Simulation summary

| Compound | Space group | System | Functional | Remark | Result | measured |
|---|---|---|---|---|---|---|
| cubic Rb3Bi | - | - | hybrid DFT (HSE06) | - | lattice constant a 9.045 Å; density 4.178 g/cm³; mean distance to the nearest neighbour 3.916 Å; shortest distance between two atoms 3.916 Å | a = 8.98 Å (BiF3 type, high-temperature phase, above 503 K), density = 4.27 g/cm³ (cubic, X-ray density) |
| zinc indium tin antimonide (ZnIn2SnSb4) | I-42m | (100) facet, 6.4 Å film | DFT (LDA) | - | calculated band gap 0.20 eV | - |
| AgCuTl2Cl6 | I4/mmm | - | DFT (LDA) | - | density of states within about 0.2 eV of the Fermi level 0.192 states/eV per atom | - |
| hafnium telluride (HfTe) | P-6m2 | (11-20) facet, 9.2 Å film | hybrid DFT (HSE06) | doubtful: it includes the strain energy of another functional's geometry | surface energy 1.15 J/m² | - |
| ZnAlInSiN4 | I-4 | - | WC | - | calculated band gap 2.13 eV | - |
| CdZnSiO4 | Cm | Au substituting for Zn (3-fold site), 1 in 4 | DFT-PBEsol | - | net spin moment of the cell 0.921 μB; largest spin moment on one atom 0.312 μB | - |
| V2Pt3S3Se7 | Cm | sheet, 1 layer | rVV10 | doubtful | electron affinity 5.10 eV | - |
| NaCdAs | F-43m | (110) surface, 18.4 Å film | DFT (r2SCAN) | - | mean distance to the nearest neighbour 2.796 Å; distance between the film's outermost nuclei 16.97 Å; shortest distance between two atoms 2.680 Å | - |
| PbSbO2I(110) surface | P2_1/m | 11.0 Å film | DFT (r2SCAN) | - | ionization potential 6.08 eV | - |
| NaO | Cmce | (110) surface, 10.7 Å film | MACE-MPA-0 (machine-learned potential) | - | surface energy 0.50 J/m² | - |
| tin monosulfide (SnS) | P4/nmm | (001) facet, 11.8 Å film | HISS | doubtful: it includes the strain energy of another functional's geometry | surface energy -0.16 J/m² | - |
| Sc-Pd-Ag-In compound Sc4Pd2AgIn | R-3m | point defect Sc_In^0, 32-atom cell | DFT-PBEsol | doubtful: the average over energy may be far from the value at the Fermi level itself, and can even change the other way | density of states within about 0.4 eV of the Fermi level 0.962 states/eV per atom | - |